DFT results

tetragonal Cr$_{2}$CuSe$_{4}$ (No. 141), point defect $\mathrm{Ag_{Cu}}$, on 1 of 4 sublattice sites
functional: MS2
remark: doubtful: it includes the strain energy of another functional's geometry
substitutional energy: 0.43 eV